Calculated properties

Compound	Space group	Method	Result
intermetallic PdAu4In2	Cmmm	r²SCAN	spin polarization of the current (negative for minority spin) 0.00 %; minimum plasma frequency over all directions 5.43 eV; maximum directional plasma frequency ω_p,max 6.00 eV; product of bulk resistivity and electron mean free path 13.1 10⁻¹⁶ Ω m²; ρ × λ (best axis) 12.5 10⁻¹⁶ Ω m²; ρ × λ (worst-case axis) 14.3 10⁻¹⁶ Ω m²
Rb2Tl2Br5 (rubidium thallium bromide)	Ima2	r2SCAN+rVV10	spin polarization of the current (negative for minority spin) 0.00 %; root-mean-square Fermi speed ⟨v_F²⟩^(1/2) 6.34 10⁵ m/s; minimum plasma frequency over all directions 0.63 eV; product of bulk resistivity and electron mean free path 102.1 10⁻¹⁶ Ω m²; ρ × λ (best axis) 67.1 10⁻¹⁶ Ω m²; ρ × λ (worst-case axis) 791.8 10⁻¹⁶ Ω m²
intermetallic LiAg2Al	Fm-3m	r²SCAN	spin polarization of the current (negative for minority spin) 0.00 %; minimum plasma frequency over all directions 8.57 eV; maximum directional plasma frequency ω_p,max 8.57 eV; product of bulk resistivity and electron mean free path 8.8 10⁻¹⁶ Ω m²; ρ × λ (best axis) 8.8 10⁻¹⁶ Ω m²; ρ × λ (worst-case axis) 8.8 10⁻¹⁶ Ω m²
B1 HfN	-	r²SCAN	spin polarization of the current (negative for minority spin) 0.00 %; minimum plasma frequency over all directions 9.34 eV; maximum directional plasma frequency ω_p,max 9.34 eV; product of bulk resistivity and electron mean free path 6.6 10⁻¹⁶ Ω m²; ρ × λ (best axis) 6.6 10⁻¹⁶ Ω m²; ρ × λ (worst-case axis) 6.6 10⁻¹⁶ Ω m²